DFT results

Compound, Case, Theory, Remark, Intrinsic-atomic-orbital (IAO) charge of Hf (ground state) [e]
m-HfO2(001) on a-SiO2, Hf atom (bonded to 6 O at 2.00 to 2.18 Å; 2.3 Å from the defect's centre; 1.1 Å into the monoclinic HfO2 from the interface) at an O vacancy (charge +2; 0.6 Å into the amorphous SiO2 from the interface) in a stack, HSE06 hybrid DFT, one small model of the interface; atoms move off their sites, 1.60